Calculations on an interstitial Rh atom (Rh(i)) in silicon (charge 0, spin 1/2, about C2v symmetry, nucleus: Si with 4 Si at 2.34 to 2.36 Å, 4.84 Å from the atom with the most spin, mean of 2 alike) with hybrid DFT (HSE06) (remark: sensitive to the k-mesh; the isotropic part lacks core polarization) yield a Si-29 contact hyperfine constant of 4.46 MHz and a ²⁹Si anisotropic HFCC A_aniso (A∥ = A_iso + 2A_aniso) of 0.20 MHz.
With PBEsol on HSE06 geometries, we obtain for the O–Al complex (O(i)–Al(Si)) in β-silicon nitride (charge 0, spin 1/2, about C1 symmetry, nucleus: Si with 4 N at 1.72 to 1.74 Å, 3.07 Å from the atom with the most spin) (remark: the isotropic part lacks core polarization) a Si-29 contact hyperfine constant of 8.18 MHz and a ²⁹Si anisotropic HFCC A_aniso (A∥ = A_iso + 2A_aniso) of -0.30 MHz.
With PBEsol on HSE06 geometries, we obtain for P on C's site next to a vacancy of C in 4H-SiC in P63mc (4H polytype, charge 0, spin 1/2, on the hexagonal site of C and the quasi-cubic site of C, about Cs symmetry, nucleus: Si with 2 C at 1.95 Å, 1 P at 2.26 Å and 1 Si at 2.37 Å, 2.83 Å from the atom with the most spin) (remark: this charge is never the stable one; the isotropic part lacks core polarization) a Si-29 contact hyperfine constant of -2.04 MHz and a ²⁹Si anisotropic HFCC A_aniso (A∥ = A_iso + 2A_aniso) of -3.97 MHz.
Calculations on F on O's site next to Mg on Si's site in alpha-quartz SiO2 in P3221 (charge 0, spin 1/2, about C1 symmetry, nucleus: Si with 4 O at 1.59 to 1.67 Å, 1.67 Å from the atom with the most spin) with PBEsol on HSE06 geometries (remark: HSE06, which gave the structure, may spread the hole too far; the isotropic part lacks core polarization) yield a Si-29 contact hyperfine constant of 24.6 MHz and a ²⁹Si anisotropic HFCC A_aniso (A∥ = A_iso + 2A_aniso) of -0.55 MHz.